Compound & System & Functional & Remark & Result \\
\hline
HN(CH$_{3}$)$_{2}$ on Al-terminated D0₂₃-ZrAl$_{3}$(110) & - & rev-vdW-DF2 & this method missed its lab check & surface binding energy of the adsorbate, E$_{b}$ (negative if bound) -1.24 eV; E$_{form}$ (ref. CH$_{4}$(g), NH$_{3}$(g), H$_{2}$(g)) 0.65 eV \\
Cl on PtSi(011) (b < a < c), Si-terminated and precovered with 10.1 Pt adatoms/nm² & slab area 1.58 × 10⁻¹⁴ cm² per cell & RPBE//rev-vdW-DF2 & the same calculation in rev-vdW-DF2 missed its lab check on clean surfaces; the surface itself rearranges; an adsorbed state may be short-lived & surface binding energy of the adsorbate, E$_{b}$ (negative if bound) -2.80 eV; E$_{ads}$ − E$_{ads}$(clean surface), positive if weaker 0.68 eV \\
CH$_{3}$C(O)CHCCH$_{2}$/IrSi(011) (b < a < c setting, Si-terminated) with 15.3 Si/nm² preadsorbed & slab area 1.57 × 10⁻¹⁴ cm² per cell & r2SCAN+rVV10//rev-vdW-DF2 & the same calculation in rev-vdW-DF2 missed its lab check on clean surfaces; the surface itself rearranges; the layer is metastable & surface binding energy of the adsorbate, E$_{b}$ (negative if bound) -3.59 eV; E$_{ads}$ − E$_{ads}$(clean surface), positive if weaker -0.28 eV \\
O$_{3}$ on the clean TiO$_{2}$-terminated tetragonal SrTiO$_{3}$(001) surface & undissociated, 0.83 molecules/nm² & RPBE-D3//r2SCAN+rVV10 & the gap nearly closes, so it's sensitive to the cell and method; the real surface's reconstruction is left out & adsorption energy, negative when adsorption is favourable -0.74 eV \\
GaMe3 adsorbed on Ge(111), with one Cl on each top Ge atom & undissociated, 0.80 molecules/nm² & ωB97M-V//r2SCAN+rVV10 & not checked against measurements & adsorption energy, negative when adsorption is favourable -0.40 eV \\
EtCp-covered Ru(0001) surface (1.9 ligands/nm²) with one I adatom added & slab area 1.59 × 10⁻¹⁴ cm² per cell & r2SCAN+rVV10//rev-vdW-DF2 & the same calculation in rev-vdW-DF2 missed its lab check on clean surfaces & surface binding energy of the adsorbate, E$_{b}$ (negative if bound) -3.79 eV \\
atomic I adsorbed on Rh(111) precovered with 1.9 acac per nm² & 1.57 nm² cell, acac: acetylacetonate & r2SCAN+rVV10//rev-vdW-DF2 & the same calculation in rev-vdW-DF2 missed its lab check on clean surfaces; the slab's lower magnetic state isn't used & surface binding energy of the adsorbate, E$_{b}$ (negative if bound) -3.60 eV \\
Co(CO)3(NO) adsorbed on Al/Co-terminated CoAl(110) precovered with 3.3 C2H5 per nm² & 0.91 nm² cell & rev-vdW-DF2 & this method missed its lab check on clean surfaces & surface binding energy of the adsorbate, E$_{b}$ (negative if bound) -3.08 eV \\
SF6 adsorbed on fluorinated bixbyite In2O3(111), with 3.4 bridging F per nm² & coverage 0.56 per nm², intact & r2SCAN+rVV10 & not checked against measurements & adsorption energy, negative when adsorption is favourable -0.47 eV \\
Ti(CH$_{3}$)Cl$_{3}$ on CH$_{3}$-covered C54 TiSi$_{2}$(111) (Si-terminated, initially 8.8 CH$_{3}$/nm²) & slab area 1.36 × 10⁻¹⁴ cm² per cell & RPBE//rev-vdW-DF2 & the same calculation in rev-vdW-DF2 missed its lab check on clean surfaces; the surface itself rearranges; an adsorbed state may be short-lived; it may split as it lands; may include a further rebuilding of the surface & surface binding energy of the adsorbate, E$_{b}$ (negative if bound) 0.14 eV \\
Ni(iPr-dad)2 adsorbed on Al/Ni-terminated NiAl(110) precovered with 4.9 C2H5 per nm² & 1.64 nm² cell, iPr-dad: 1,4-diisopropyl-1,4-diazabutadiene & r2SCAN+rVV10//rev-vdW-DF2 & the same calculation in rev-vdW-DF2 missed its lab check on clean surfaces & surface binding energy of the adsorbate, E$_{b}$ (negative if bound) -0.78 eV; E$_{ads}$ − E$_{ads}$(clean surface), positive if weaker 0.44 eV \\
MoO$_{2}$(acac)2 on Mo(321) with 5.4 Al/nm² preadsorbed & 1.67 nm² cell, acac: acetylacetonate & optB88-vdW//rev-vdW-DF2 & the same calculation in rev-vdW-DF2 missed its lab check on clean surfaces & surface binding energy of the adsorbate, E$_{b}$ (negative if bound) -6.15 eV \\